bare Ru(0001), reaction Ru(chd)(CO)3 → Ru(chd)(CO)2* + CO* (Ru(chd)(CO)3 = tricarbonyl(1,3-cyclohexadiene)ruthenium) at a full inhibitor layer of butanal (bound by butanal → C4H7O* + ½ H2; 3.8 per nm²), less one molecule per cell,, 1.57 nm² cell, gas at 10 Pa
functional: transition-state theory on rev-vdW-DF2//r2SCAN+rVV10
remark: not checked against measurements; from a constrained structure, not a true saddle; the inhibitors move aside, over an unknown barrier; the rate leaves out the wait in a deeper state, so may be far too fast; the top may be a constrained point on the way into the layer; with estimated vibrations
log10 of the net rate per site in s⁻¹ at 150 °C, ignoring competing reactions: -5.6
log10 of the net rate per site in s⁻¹ at 250 °C, ignoring competing reactions: -5.2
log10 of the net rate per site in s⁻¹ at 350 °C, ignoring competing reactions: -4.9

the gas-phase dissociative ionization e⁻ + CuBr2 → CuBr + Br⁺ + 2 e⁻
functional: r2SCAN-D4//ωB97X-D3(BJ)
remark: not checked against measurements; the double hybrid and the other functionals disagree
thermochemical threshold at 0 K: 14.61 eV

clean TiN(100) vs. amorphous Si3N4 (4.3 NH2/nm², 4.3 NH/nm²), initial uptake of tricarbonyl(trimethylenemethane)ruthenium after the inhibitor ethanol (100 Pa; a full layer wherever it stays), precursor partial pressure 10 Pa
functional: transition-state theory on rev-vdW-DF2//r2SCAN+rVV10 (no better than guessing on published processes)
remark: this method missed its lab check on sticking probabilities; first steps on ideal surfaces, not a film's selectivity; one patch of a glass that a learned potential made; the limits are for a further step that takes 1 s or no time; the slab has a lower form; this approach missed its lab check on selectivity; uptake on Si3N4 is rough; uptake on TiN(100) may be too low
lower limit of log10(uptake rate on TiN(100) / uptake rate on Si3N4) at 150 °C: -22.4
lower limit of log10(uptake rate on TiN(100) / uptake rate on Si3N4) at 250 °C: -19.0
lower limit of log10(uptake rate on TiN(100) / uptake rate on Si3N4) at 350 °C: -18.0
upper bound of the log10 uptake-rate ratio of TiN(100) to Si3N4 at 150 °C: -17.2
upper bound of the log10 uptake-rate ratio of TiN(100) to Si3N4 at 250 °C: -13.5
upper bound of the log10 uptake-rate ratio of TiN(100) to Si3N4 at 350 °C: -11.2

aqueous cleavage of the Si-N bond of Si(NH2)3-NH2 (a cluster model of silicon nitride) by H2O2 (keeping its O-O bond), 3 added explicit waters, c(etchant) = 1 mol/L, along the associative path
functional: ωB97M-V/SMD//B3LYP-D4
remark: this method missed its lab check
complexation free energy at 25 °C (reactant complex minus separated reactants): 9.8 kJ/mol
Gibbs free energy of the first transition state (Si-O bond formation) relative to the separated reactants at 25 °C: 51.0 kJ/mol
free energy ΔG of the reaction intermediate referenced to infinitely separated reactants (adduct, 25 °C): -6.2 kJ/mol
relative free energy of TS2 at 25 °C (Si-N cleavage, separated reactants taken as zero): 6.9 kJ/mol
ΔG(separated reactants → product complex) at 25 °C: -53.0 kJ/mol

reactant complex (RC) for the ligand-exchange reaction ScCl3 + SiH(CH3)3 → ScHCl2 + SiCl(CH3)3 in the gas phase, spin singlet
functional: ωB97M-V//ωB97X-D3(BJ)
remark: not checked against measurements
enthalpy minus the summed enthalpies of the isolated reactants, all at 298 K: -73.2 kJ/mol

amorphous indium gallium zinc oxide with an atomic ratio of In:Ga:Zn = 2:2:1, O atom (bonded to 2 In and 2 Ga at 1.92 to 2.28 Å), defect-free, melt-quenched sample 4
functional: r2SCAN
remark: such values missed their lab check; a learned potential made the glass; the sign means little, as η is near 1
¹⁷O NMR quadrupolar coupling parameter C_Q: 2.43 MHz
η (EFG): 0.97

amorphous SiO2 surface with a coverage of 4.1 OH/nm², etch step (*O)2SiF2 + CF2(g) → (*O)SiF2-CF2-*O (CF2 inserting into the Si-O back bond; once the site has reacted with 1 HF), before its 1.61 Å bond breaks, one Si at the site has bonded neighbors F at 1.57, 1.58 Å and O at 1.59, 1.61 Å, simulation cell area 1.45 nm²
functional: transition-state theory on r2SCAN+rVV10
remark: this method missed its lab check on barriers; one patch of a glass that a learned potential made; one site of one small amorphous model; the surface is metastable, as it has a lower form
log10(r/s⁻¹) for barrier crossing per vacant site from the gas at 1 Torr and 25 °C: -3.9
log10(r/s⁻¹) for barrier crossing per vacant site from the gas at 1 Torr and 250 °C: -1.8
log10(r/s⁻¹) for barrier crossing per vacant site from the gas at 1 Torr and 600 °C: -0.6
log10 of the rate constant in s⁻¹ for reaction from the adsorbed state at 25 °C: 1.3
log10 of the rate constant in s⁻¹ for reaction from the adsorbed state at 250 °C: 5.6
log10 of the rate constant in s⁻¹ for reaction from the adsorbed state at 600 °C: 7.8

a-Si3N4 with 4.3 NH2/nm² and 4.3 NH/nm², reaction NH2* + Si(nBu)(OH)3 → C4H11O3Si* + NH3 (Si(nBu)(OH)3 = butyltrihydroxysilane), 1.16 nm² surface unit cell, gas-phase pressure of 10 Pa
functional: transition-state theory on rev-vdW-DF2//r2SCAN+rVV10
remark: this method missed its lab check on sticking probabilities; its edge-sharing tetrahedra may be unusually reactive; one patch of a glass that a learned potential made; the slab has a lower form; with estimated vibrations
Arrhenius activation energy referenced to the adsorbed state at 250 °C: 1.03 eV
log10 of the rate constant from the adsorbed state in s⁻¹ at 250 °C: 2.4
log10(k_rev/s⁻¹) at 250 °C: 0.2
base-10 logarithm of the reactive sticking coefficient, 250 °C: -6.1

aqueous equilibrium [CoCl3(H2O)3]⁻ ⇌ [CoCl3(OH)]²⁻ + 2 H2O + H⁺
functional: r2SCAN-D4/SMD//B3LYP-D4 with 12 explicit outer waters
remark: the same calculation in ωB97M-V/SMD missed its lab check; the method's mean absolute error on like measurements is 2.6 log units
pKa value at 25 °C: 3.4

two-atom system of uncharged As and Au in free space, lowest-energy state found, zero impact parameter, as a function of c.m. collision energy
functional: scalar-relativistic r2SCAN
remark: not checked against measurements
minimum internuclear distance at a collision energy of 1 eV: 1.824 Å
minimum internuclear distance at a collision energy of 3 eV: 1.748 Å
minimum internuclear distance at a collision energy of 10 eV: 1.599 Å
minimum internuclear distance at a collision energy of 30 eV: 1.403 Å
minimum internuclear distance at a collision energy of 100 eV: 1.157 Å
minimum internuclear distance at a collision energy of 300 eV: 0.926 Å

MFM capacitor at 0 V (ferroelectric: tetragonal P4mm BaTiO3 (001), both electrodes: Au (001)), 17 cation planes thick, ending in TiO2, fcc Au strained to fit the film, abrupt single-domain model
functional: r2SCAN+rVV10
remark: not checked against measurements
out-of-plane strain εzz in the middle of the film (vs. bulk at the same in-plane lattice constants): -1.1 %
bulk value of the average out-of-plane cation–anion polar shift: 0.14 Å

4H-SiC, Re_Si center, at a hexagonal (h) Si lattice site, total spin moment 1 μB in the 0 charge state and 0 μB in the -1 charge state
functional: r2SCAN
remark: such energies were too low in their lab check
vertical emission energy for radiative electron capture at charge state 0: 0.18 eV
Franck-Condon photoionization energy for electron release from charge -1: 0.60 eV
vertical transition energy for radiative hole capture, initial charge state -1: 2.00 eV
vertical optical ionization energy, hole to the valence band, initial charge state 0: 2.43 eV

I-loss channel forming SiBr⁻ in DEA to gaseous SiBrI
functional: B2GP-PLYP-D3(BJ)//ωB97X-D3(BJ)
remark: not checked against measurements
thermochemical threshold at 0 K: 1.61 eV

OH-terminated amorphous Ta2O5 (4.7 OH nm⁻²), inhibitor layer of bis(dimethylamino)dimethylsilane (bound by SiMe2(NMe2)2 + H* → SiC4H12N* + C2H7N), A = 1.27 nm² per cell
functional: rev-vdW-DF2//r2SCAN+rVV10
remark: r2SCAN+rVV10 missed its lab check on layers' densities and losses; one patch of a glass that a learned potential made; the slab has a lower form
reaction energy per additional molecule on increasing the coverage from 0 to 0.8 nm⁻²: -1.59 eV
reaction energy per additional molecule on increasing the coverage from 0.8 to 1.6 nm⁻²: -1.40 eV
reaction energy per additional molecule on increasing the coverage from 1.6 to 2.4 nm⁻²: -0.87 eV
reaction energy per additional molecule on increasing the coverage from 2.4 to 3.1 nm⁻²: -0.65 eV
reaction energy per additional molecule on increasing the coverage from 3.1 to 3.9 nm⁻²: 0.81 eV

atomic O adsorbed on hydroxylated α-Al2O3(0001), with 15.3 bridging OH per nm², adsorbate density 0.73 nm^-2
functional: RPA+rSE@PBEsol//r2SCAN+rVV10
remark: not checked against measurements
adsorption energy, defined as E(adsorbate/surface) − E(surface) − E(free adsorbate): -1.12 eV

a-InGaZnO4 (cooling rate 270 K/ps), Ga atom (bonded to 5 O; 3.08 Å from the defect) at interstitial H (charge -1; as H on metal; nearest metals Ga at 1.6 Å, Zn at 2.5 Å, Zn at 2.8 Å, Ga at 3.1 Å and Ga at 3.2 Å)
functional: HSE06 on r2SCAN geometries
remark: such values missed their lab check; a learned potential made the glass; usually not the lowest form at this charge
⁷¹Ga quadrupole coupling constant (C_Q): -9.6 MHz

amorphous HfO2 with a surface OH density of 6.7 nm⁻², surface Hf atom (bonded to 6 O, and to N of the adsorbate; 1.4 Å below the adsorbate-free surface's top heavy atom) beside intact adsorbed HfCp(NMe2)3, 0.84 nm⁻² coverage
functional: r2SCAN ΔSCF on r2SCAN+rVV10 geometries
remark: its lab check passed, but had no case like this; one small patch, and a learned potential made the glass; its calibration, in a metal, may not carry over; at best metastable, as a reacted form is lower; a bond of the surface opens; less sure for a transition metal in a compound
binding energy Eb of the hafnium 4f7/2 level with respect to the vacuum level of the surface without adsorbates (calibrated to one measured line): 21.03 eV

amorphous In-Ga-Zn oxide (In:Ga:Zn = 1:2:1), O atom (bonded to 1 Ga and 2 Zn; 2.76 Å from the defect) at interstitial H (charge -1; as a hydroxyl; nearest metals Zn at 2.3 Å, Ga at 2.4 Å, Zn at 2.9 Å, In at 2.9 Å and Ga at 3.0 Å)
functional: LAK on r2SCAN geometries
remark: such values missed their lab check; a learned potential made the glass; metals trap two of the electrons, and in HSE06 such forms are almost never as stable as charge +1; includes a lasting rearrangement of the glass
¹⁷O NMR quadrupolar coupling parameter C_Q: 4.10 MHz

dissociation of adsorbed HCOOH into adsorbed CHOH and O on O-precovered Mo(110) (10.7 O atoms per nm²), in-plane cell area 1.12 nm²
functional: RPBE//rev-vdW-DF2
remark: the layer has a lower arrangement that the search missed; the barrier may be far too high, as the path may not begin at the reactant's lowest pose; counts from the reactant's rearranged layer; the top may be too high, as its layer is in a higher form than the reactant's; any barrier to entering the layer is left out
transition-state energy relative to the gas-phase reactant: 1.26 eV

GeSi3 (P-4m2, tetragonal), Sn_Si center, ordered alloy, Wyckoff 2g, site coordination 2 Si + 2 Ge, d_avg = 2.38 Å, all Δμ = 0 vs. the pure elements
functional: HSE06
remark: not checked against measurements
defect formation energy E^f for a mid-gap Fermi level: 0.49 eV
ground-state defect charge for EF − EV = Eg/2: 0.00 e
defect formation energy ΔHD,q (q = 0, EF = EV): 0.49 eV

antipolar orthorhombic (Pbca) Hf0.5Zr0.5O2 with Gd on 6.25% of the cation sites, Ga on 6.25% of the cation sites and compensating vacancies on 3.12% of the O sites, stress-free, one quasi-random Hf14Zr14Gd2Ga2O62 cell
functional: r2SCAN+rVV10
average Bader charge per Gd atom: 2.21 e
average Bader charge per Hf atom: 2.72 e
average Bader charge per Zr atom: 2.68 e
average Bader charge per Ga atom: 2.00 e
average Bader charge per O atom: -1.35 e

SiO2 on Si(001), Si dangling bond (backed by three Si, a model of the Pb1 centre) with Sb in place of the Si near the interface, 0.7 Å into the Si from interface 2
functional: HSE06
remark: one site in one model
integrated spin density in charge state 0: 0.00 μ_B
Sb–Si bond length, the shortest bond of the Sb atom, in charge state 0: 2.571 Å
IAO atomic charge of Sb for the defect in charge state 0: 0.00 e

gas-phase dissociative electron attachment e⁻ + RhMeF2 → RhMeF + F⁻
functional: CCSD(T)//ωB97X-D3(BJ)
remark: not checked against measurements
thermochemical threshold at 0 K: 0.79 eV

NiSi (Pnma), (001) surface, MnP-type structure, axes b < a < c, 16.7 Å slab, cut between atomic planes 0.93 Å apart, with Si outermost on both sides, reconstructed in a cell of 5.11 × 6.69 Å, for the Si atom 0.36 Å below the outermost atom
functional: r2SCAN
Bader effective charge Q: 0.44 e
shortest Si-Ni interatomic distance: 2.23 Å